Compound	Symmetry	System	Method	Remark	Surface energy per unit area [J/m2]
ZrCu2Na2S4	C2/m	(010) facet, 3.7 Å film	DFT (PBEsol)	-	0.42
Al3CuPd4	P4/mmm	(110) facet, 8.6 Å film	hybrid DFT (HSE06)	doubtful: it includes the strain energy of another functional's geometry	1.33
scheelite-type strontium chromate	-	(001) facet, 9.2 Å film	MACE-MPA-0 (machine-learned potential)	-	0.39
PtIr3	R-3m	(11-20) facet, 4.1 Å film	PET-MAD-S 1.6 (machine-learned potential)	-	2.69